Computed values

- TiWO₅ (Pm), -1.2% uniaxial deformation along [001]: GGA-PBEsol calculated bandgap 1.27 eV
- WGeSi (Cmcm), +2% biaxial strain parallel to (010), zero out-of-plane strain: LAK calculated bandgap 0.00 eV
- Si₈C₅Ge₃ (Cm): PW91 calculated bandgap 0.00 eV
- tungsten disulphide, 2D sheet, +6% uniaxial strain along the shortest lattice vector, other dimensions fixed: GGA-PBEsol calculated bandgap 0.00 eV